Sc2ZnSbI (space group R-3m) / DFT-r2SCAN / net magnetic moment: 0.00 μB per atom
CaZr3N4 (space group Pm-3m) / DFT-r2SCAN / net magnetic moment: 0.00 μB per atom
LiGdMo2O8 (space group P2/c) / DFT-r2SCAN (remark: the magnetic order is undecided) / net magnetic moment: 0.00 μB per atom
Ti4TaGe3 (space group I4/mcm) / DFT-r2SCAN / net magnetic moment: 0.00 μB per atom
LuHfTaN4 (space group P21/c) / DFT-r2SCAN / net magnetic moment: 0.00 μB per atom
Sc6V26C27 (space group Pm-3m) / DFT-r2SCAN (remark: the magnetic order is undecided) / net magnetic moment: 0.01 μB per atom
half-Heusler ZrNiSi / DFT-r2SCAN / net magnetic moment: 0.00 μB per atom
Li2S (space group P42/mnm) / DFT-r2SCAN / net magnetic moment: 0.00 μB per atom
Lu4Sn3O12 (space group P-1) / DFT-r2SCAN / net magnetic moment: 0.00 μB per atom
Ta3Ru8Al6Si (space group Cmmm) / DFT-r2SCAN (remark: the magnetic order is undecided) / net magnetic moment: 0.04 μB per atom
Rb3NaMg6Sn2O12 (space group C2/m) / r²SCAN+rVV10 / net magnetic moment: 0.00 μB per atom
Ni2BeSi (space group Pmn21) / DFT-r2SCAN / net magnetic moment: 0.00 μB per atom
Ni3GeSi5 (space group P-3m1) / DFT-r2SCAN / net magnetic moment: 0.00 μB per atom
YZnF5 (space group C2/c) / PBE0 / net magnetic moment: 0.00 μB per atom
SrTa4O11 (space group P6322) / DFT-HSE06 / net magnetic moment: 0.00 μB per atom
Ba2NiPtO6 (space group Fm-3m) / r²SCAN+U / net magnetic moment: 0.40 μB per atom
Lu15AgBi16O48 (space group P1) / r²SCANh / net magnetic moment: 0.00 μB per atom
NiGe2F6 (space group Pa-3) / r²SCAN+U / net magnetic moment: 0.00 μB per atom
Nb2MoReAu2 (space group P4mm) / DFT-r2SCAN / net magnetic moment: 0.00 μB per atom
Pb4Ho3ScO14 (space group R-3m) / DFT-r2SCAN (remark: 4f moments left out) / net magnetic moment: 0.00 μB per atom
CoScCrO4 (space group P4122) / DFT-r2SCAN / net magnetic moment: 0.00 μB per atom
spinel cobalt ferrite (space group Fd-3m) / r²SCAN+U / net magnetic moment: 1.00 μB per atom [expt.: saturation moment per atom = 0.529 μB (spinel, 0 K)]
lithium nickel dioxide (space group C2/m) / r²SCAN+U / net magnetic moment: 0.00 μB per atom
LaAl2Ge2 (space group P-3m1) / DFT-r2SCAN / net magnetic moment: 0.00 μB per atom
tribarium diarsenate (space group R-3m) / DFT-r2SCAN / net magnetic moment: 0.00 μB per atom
Cs2La2Ta3NbO14 (space group Cmm2) / DFT-HSE06 / net magnetic moment: 0.00 μB per atom
Ag3AuIn2(SO4)6 (space group C2/m) / r²SCANh / net magnetic moment: 0.00 μB per atom
AgAl31O48 (space group R3) / DFT-r2SCAN (remark: the magnetic order is undecided) / net magnetic moment: 0.03 μB per atom
Cd2TeS (space group Pmc21) / DFT-r2SCAN / net magnetic moment: 0.00 μB per atom
Fe2Si4O11 (space group P-1) / r²SCAN+U / net magnetic moment: 0.00 μB per atom
CsRh3O6 (space group Cm) / DFT-r2SCAN (remark: the magnetic order is undecided) / net magnetic moment: 0.00 μB per atom
LaBi3O4S2 (space group Pm) / DFT-r2SCAN / net magnetic moment: 0.00 μB per atom